Computed values

crystal & space group & case & functional & result \\
\hline
orthorhombic ZrMnSi & #62 & (0 0 1) surface plane, terminated by Zr over Si & r2SCAN & moment within spheres of topmost atoms (Mn) 3.73 μB \\
V4MoSb4 & I4/m & (100) surface, ending in Sb over V & r2SCAN & moment within spheres of topmost atoms (V) 1.65 μB; moment within spheres of topmost atoms (Mo) 0.63 μB \\
linnaeite (Co3S4) & - & (1 0 0) surface plane, terminated by half a layer of Co over 2 S & r2SCAN & moment within spheres of topmost atoms (Co) 1.81 μB \\
orthorhombic NiMoO4 & #63 & (1 1 0) surface plane, terminated by O over Mo and 3 O & r2SCAN+U & moment within spheres of topmost atoms (Ni) 1.65 μB \\